r2SCAN+U predicts that the (021) surface of Sr2Cr2F10·H2O [Cmce] has a surface formation energy of 0.67 J m-2. r2SCAN+rVV10 predicts that Na2Lu2B2TeO10 [No. 14] has a shear modulus G of 52 GPa and a Young's modulus of 136 GPa. vdW-DF-cx gives Hf8GeTe7Se32 [No. 12] a ρ of 6.62 g/cm^3 and an E_hull (compound itself excluded from the hull) of 55 meV atom⁻¹. r2SCAN gives BiMoO4 [P21/c] a ρ of 7.40 g/cm^3 and a cohesive energy per atom of 5.00 eV atom⁻¹.